First-principles data

PBEsol predicts that the band of the C-H stretch of CH bonded to two C and Ru (mixed with the antisymmetric C-H stretch of CH3 bonded to C; one mode per cell) at the reacting site after the step O-H* + Ru(EtCp)(dmpd) → O-Ru(dmpd)* + EtCpH (dmpd = 2,4-dimethylpentadienyl) on (101)-oriented alpha-cristobalite SiO₂ with 4.9 Q3 Si-OH surface sites per nm² (A_cell = 1.6 nm²) (remark: not checked against measurements; the product may have lower forms) has an infrared intensity (per cell, field normal to the surface) of 1.5 km/mol.